Crystal  Case  Theory  Remark  Lattice relaxation energy in charge state +1, starting from the relaxed structure of charge state 0 [eV]  Huang–Rhys factor S for relaxation in charge state +1 from the geometry of charge state 0  Effective harmonic phonon energy of the q = +1 potential energy curve in the +1/0 configuration coordinate diagram [meV]  Lattice relaxation energy in charge state 0, starting from the relaxed structure of charge state +1 [eV]  Huang–Rhys factor S for relaxation in charge state 0 from the geometry of charge state +1  Effective harmonic phonon energy of the q = 0 potential energy curve in the +1/0 configuration coordinate diagram [meV]
baddeleyite-type HfO2  substitutional Mn impurity at the Hf site, spin-polarized, total moment 4 μB at charge state +1 and 3 μB at charge state 0  HISS  the spin is unsure; such values missed their lab check  1.23  36  29  1.37  38  32